Computed values

Formula, Symmetry, System, Method, Remark, Result
K2AuBr2Cl2, Cmmm, -, optB86b-vdW, -, average DOS within approximately ±0.2 eV of the Fermi level 0.435 states/eV per atom
ZrAg3KSe4, P-43m, "ε = +1.6% along [110], all other strain components zero", HSE, -, theoretical band gap 2.07 eV
NbTa2Cs3O9, Cmmm, -, GGA-PBEsol, without LO-TO splitting, highest Γ-point phonon frequency 720 1/cm
Nb2Zr2CN, P3m1, constrained to the Ta2Nb2CN lattice, GGA-PBEsol, without LO-TO splitting, highest Γ-point phonon frequency 645 1/cm
MgHfO3, R-3, -, r²SCAN, without LO-TO splitting, highest Γ-point phonon frequency 675 1/cm
LuSbS, I4/mmm, -, HSE, without LO-TO splitting, highest Γ-point phonon frequency 283 1/cm
MgCdZn3S5, R3m, "+2% uniaxial strain along [1-100], other dimensions held", HSE, -, theoretical band gap 2.81 eV
AlSnRbF6, P1, -, HSE06+BSE, -, electron–hole binding energy of the lowest direct excitonic state 1.458 eV; spectral position of the lowest-energy bright exciton 4.672 eV; 589 nm refractive index with excitonic contributions included 1.728